| Crystal | Space group | Theory | Enthalpy of formation [eV atom⁻¹] |
|---|---|---|---|
| Sc2MnAl3 | R-3m | r2SCAN | -0.5 |
| PbSbF5 | Cm, no. 8 | PBE0 | -2.4 |